## otherwise bare Si(001)-(2×1) with one Ge atom immediately beneath the site, reaction SiH3* → SiH2* + H* (decomposition of an adsorbed fragment; the group's H moves to a surface Si atom that is three or more bonds from its site, and its Si atom bonds to a surface Si atom that is bonded to its site) at the two atoms of one dimer (Si-SiH3 and Si-H), 2.36 nm² cell
RPBE//r2SCAN+rVV10 results
remark: not checked against measurements; a bare dimer is flat rather than buckled in some state
reaction energy (to the product, at the best site found): -0.76 eV

## ionizing collision of an electron with a free CFI<sub>2</sub> molecule producing CI<sub>2</sub> + F⁺ + 2e
CCSD(T)//ωB97X-D3(BJ) results
remark: not checked against measurements
thermochemical threshold energy at 0 K: 21.50 eV

## α-quartz SiO<sub>2</sub> (space group P3<sub>2</sub>21, #154), H–Ga defect pair (H<sub>i</sub>–Ga<sub>Si</sub>), net spin 1 μB at charge -1 and 0 μB at charge -2, in a metastable form at charge -2
HISS results
remark: it has rearranged away from the named sites; one charge is never the lowest (negative U); the pair isn't bound at some charges; this method missed its lab check
transition level above valence band (-1/-2): 7.49 eV
transition level below conduction band (-1/-2): 1.49 eV

## amorphous Si<sub>3</sub>N<sub>4</sub> surface with 4.3 NH<sub>2</sub> nm⁻² and 4.3 NH nm⁻², reaction N-H* + RuCpEt(CO)2 → N-Ru(C5H5)(CO)2* + C2H6 (RuCpEt(CO)2 = dicarbonyl(cyclopentadienyl)(ethyl)ruthenium), 1.16 nm² cell, gas at 10 Pa
transition-state theory on ωB97M-V//r2SCAN+rVV10 results
remark: r2SCAN+rVV10 missed its lab check on sticking probabilities; its edge-sharing tetrahedra may be unusually reactive; one patch of a glass that a learned potential made; the slab has a lower form; with estimated vibrations
log10 of the net rate per site in s⁻¹, ignoring competing reactions (150 °C): -24.0
log10 of the net rate per site in s⁻¹, ignoring competing reactions (250 °C): -19.9
log10 of the net rate per site in s⁻¹, ignoring competing reactions (350 °C): -17.1
log10 of the net rate per site in s⁻¹, ignoring competing reactions (450 °C): -15.1

## Ir(111)-(2×2)-O (θ = 1/4, fcc sites), surface Ir atom (bonded to H and 9 Ir; 1.2 Å below the adsorbate-free surface's top heavy atom) beside intact adsorbed SiH(NMe2)3, coverage 0.98 per nm²
r2SCAN ΔSCF on r2SCAN+rVV10 geometries results
remark: its lab check passed, but had no case like this; at best metastable, as a reacted form is lower
core-level Ir 4f7/2 binding energy (from the Fermi level, calibrated to one measured line): 60.40 eV
core-level Ir 4f7/2 binding-energy shift (relative to the substrate's own line): -0.41 eV
initial-state part of the Ir 4f7/2 shift (relative to the substrate's own line): -0.54 eV
final-state (screening) part of the Ir 4f7/2 shift (relative to the substrate's own line): 0.13 eV

## polar Pca2₁ ZrO<sub>2</sub> with cation-site fractions of 6.25% Gd and 6.25% Ta, stress-free, one quasi-random Zr28Gd2Ta2O64 cell, uniform polarization reversal with oxygen crossing the cation planes, through Pbcm
r2SCAN+rVV10 results
remark: 4f levels left out
volume per cation site (at the transition state): 33.33 Å³
computed band gap (at the transition state): 4.18 eV

## gas-phase reaction WCl5 + Si(OOH)(OSiH3)3 → W(OOSi(OSiH3)3)Cl4 + HCl, second reactant: a molecular model of a hydroperoxide; surface modeled: silica
PBE0-D3(BJ)//ωB97X-D3(BJ) results
remark: not checked against measurements; the new group bends back onto the metal, which a surface may not allow; strong spin-orbit coupling is left out
reaction enthalpy at 298 K: -29.5 kJ/mol

## WHOCl<sub>3</sub> on W(110)
optB88-vdW//rev-vdW-DF2 results
remark: the same calculation in rev-vdW-DF2 missed its lab check; some starts fell apart, so it may be short-lived
formation energy (against W(s), HCl(g), H2O(g) and H2(g)): -5.54 eV

## Cd_Ga point defect in suspended monolayer GaSe
HSE06 hybrid DFT results
remark: such values missed their lab check
transition level above valence band (+1/0): 0.47 eV
transition level below conduction band (+1/0): 2.37 eV
transition level relative to the vacuum level (+1/0): -5.84 eV
transition level above valence band (0/-1): 1.03 eV
transition level below conduction band (0/-1): 1.82 eV
transition level relative to the vacuum level (0/-1): -5.28 eV

## amorphous oxide of In and Ga in the atomic ratio 1:5, O atom (bonded to 3 Ga; 2.38 Å from the defect) at interstitial H (charge +1; as a hydroxyl; nearest metals Ga at 2.3 Å, Ga at 2.4 Å, Ga at 2.5 Å, Ga at 2.8 Å and Ga at 3.4 Å)
r2SCAN meta-GGA results
remark: not checked against measurements; a learned potential made the glass; includes a lasting rearrangement of the glass; without the cell's charged background, about 0.2 eV higher per unit of positive charge; with the core hole its sign may differ
initial-state O 1s binding-energy shift (relative to its element's mean in the defect-free film): -0.19 eV
initial-state O 1s binding-energy shift (relative to the same atom without the defect): 0.07 eV

## a-Al<sub>2</sub>O<sub>3</sub> (7.2 OH/nm²), reaction OH* + pyrrole → NC4H4* + H2O, 1.11 nm² cell, gas at 10 Pa
transition-state theory on r2SCAN+rVV10 results
remark: not checked against measurements; one patch of a glass that a learned potential made; other bonds change too; the slab has a lower form
Arrhenius activation energy of desorption of the gaseous product (250 °C): 1.01 eV
log10 of the prefactor of desorption of the gaseous product in s⁻¹ (250 °C): 16.4
log10 of the rate constant of desorption of the gaseous product in s⁻¹ (250 °C): 6.7

## gas-phase reaction BH2(OMe) → BH2 + OMe
ωB97M(2)//PBE0-D3(BJ) results
remark: not checked against measurements
bond dissociation enthalpy at 298 K: 589.1 kJ/mol

## monoclinic HfO2 (space group P21/c), interstitial Co
r2SCAN with HSE06 band edges results
remark: a lower state may be missing; less sure for a partly filled d or f shell; a charge may not be stable; an unsure finite-size correction; the carriers may be the host's own; the host's gap may be too narrow
transition level above valence band (+4/+3): 0.08 eV
transition level below conduction band (+4/+3): 5.60 eV

## gaseous SiH3(StBu), name: (tert-butanethiolato)silane
binary-encounter-Bethe (BEB) theory on Hartree-Fock orbitals with an ωB97M-V threshold results
remark: not checked against measurements
electron-impact ionization rate coefficient (Maxwellian electrons, kT = 2 eV): 4.8e-16 m³/s
electron-impact ionization rate coefficient (Maxwellian electrons, kT = 3 eV): 3.7e-15 m³/s
electron-impact ionization rate coefficient (Maxwellian electrons, kT = 5 eV): 2.4e-14 m³/s
electron-impact ionization rate coefficient (Maxwellian electrons, kT = 10 eV): 1.3e-13 m³/s

## bare C54-TiSi<sub>2</sub>(001) slab, reaction Ru(acac)2(CO)2 → Ru(acac)(CO)2* + acac* (with further changes of bonds; Ru(acac)2(CO)2 = bis(acetylacetonato)dicarbonylruthenium), 1.57 nm² cell
RPBE//r2SCAN+rVV10 results
remark: r2SCAN+rVV10 missed its lab check on barriers; a higher saddle may lie on the way; a lower, reacted state exists; crowded by its periodic images; includes a rearrangement of the surface; its electronic state is in doubt; other bonds change too; the adsorbed molecule has a nearly broken bond; the slab has a lower form
activation barrier (from the adsorbed state): 0.58 eV

## orthorhombic Tl<sub>2</sub>PdSr (space group Cmcm, #63), r2SCAN structure, axes a < c < b
PBEsol + Boltzmann transport with a constant relaxation time results
remark: the same calculation in r2SCAN missed its lab check on Hall coefficients for a constant mean free path; a component's sign depends on the scattering that is assumed
ordinary weak-field Hall coefficient at 295 K (negative if electron-like) (field along a): -1.27 ×10⁻¹⁰ m³/C
ordinary weak-field Hall coefficient at 295 K (negative if electron-like) (field along b): 1.14 ×10⁻¹⁰ m³/C
ordinary weak-field Hall coefficient at 295 K (negative if electron-like) (field along c): -0.325 ×10⁻¹⁰ m³/C
ordinary weak-field Hall coefficient at 295 K (negative if electron-like) (averaged over directions): -0.151 ×10⁻¹⁰ m³/C

## Ge4Se3S (space group P-1), Al on Ge's site, an ordered alloy, on the 2i site with 1 S + 2 Se neighbours at a mean 2.53 Å, in the growth that favours it most, with chemical potentials relative to the elements of -2.25 eV for Al and 0 eV for Ge
r2SCAN+rVV10 with HSE06 band edges results
remark: not checked against measurements
formation energy with Fermi level at valence band top (charge +1): 1.29 eV
formation energy with Fermi level at valence band top (charge 0): 1.88 eV
formation energy with Fermi level at valence band top (charge -1): 2.66 eV
formation energy with Fermi level in mid gap: 1.88 eV

## the gas-phase dissociation Cu(NEt2)⁻ → Cu + NEt2⁻
ωB97M-V//ωB97X-D3(BJ) results
remark: not checked against measurements
dissociation energy at 0 K: 2.06 eV

## scission of AlCl3* into AlCl2* and Cl* on γ-TiAl(110) terminated by Al
r2SCAN+rVV10//rev-vdW-DF2 results
remark: the same calculation in rev-vdW-DF2 missed its lab check; the slab's lower magnetic state isn't used
activation barrier from the adsorbed reactant: 0.28 eV
energy of the transition state relative to the gas-phase reactant: -1.85 eV

## cubic diamond (C), Nb at a substitutional site (Nb<sub>C</sub>), charge -1, 2 unpaired electrons, no free-carrier scattering, 1e20 defects/cm³
r2SCAN + T-matrix and Boltzmann transport results
remark: this method missed its lab check on dopants that give free carriers; leaves out scattering by the defect's spin or reorientation
lattice thermal conductivity at 200 K: 645 W/(m K)
lattice thermal conductivity at 400 K: 428 W/(m K)
lattice thermal conductivity at 600 K: 385 W/(m K)

## coincidence interface of Rh(111) with Ti-terminated TiN(111), matched at 16:13 surface cells, rotated by 13.9°, TiN strained by -0.4% and -0.4%
r2SCAN meta-GGA results
remark: an idealized interface
shortest Rh-N distance across the interface: 3.32 Å
shortest Rh-Ti distance across the interface: 2.34 Å

## reactant complex for the gas-phase reaction of WCl<sub>5</sub> with Si(O)(OSiH<sub>3</sub>)<sub>2</sub> to form W(OSiCl(OSiH<sub>3</sub>)<sub>2</sub>)Cl<sub>4</sub>, doublet; second reactant: a molecular model of a silanone, which is an Si=O; surface modeled: silica
ωB97X-D3(BJ) results
net spin population on the first reactant's atoms: 0.98

## Al single atom + 2 V_S2 (adjacent columns) in free-standing 1H-MoS<sub>2</sub> monolayer
HSE06+rVV10 on r2SCAN+rVV10 geometries results
remark: not checked against measurements; a trap on the path costs more to leave; leaving the opening costs more
barrier to pass through the sheet from where it lands: 0.56 eV

## ZrO<sub>2</sub>:Ba (Pca2₁, 3.12% cation-site substitution, 1.56% of O sites vacant for charge balance), clamped to the polar phase's (111) plane at +2% biaxial strain, in its own lowest orientation, one quasi-random Zr31BaO63 cell
HSE06 on r2SCAN+rVV10 geometries results
remark: not checked against measurements
energy relative to the polar Pca21 film: 0.0 meV per formula unit